[HSE06 with spin–orbit coupling] P4Sr3 (space group Fdd2), n-type conduction: absolute Seebeck coefficient S(T = 300 K) at doping level N = 1e+18 cm⁻³ = -539 μV/K, absolute Seebeck coefficient S(T = 300 K) at doping level N = 1e+19 cm⁻³ = -345 μV/K, absolute Seebeck coefficient S(T = 300 K) at doping level N = 1e+20 cm⁻³ = -176 μV/K, absolute Seebeck coefficient S(T = 300 K) at doping level N = 1e+21 cm⁻³ = -44 μV/K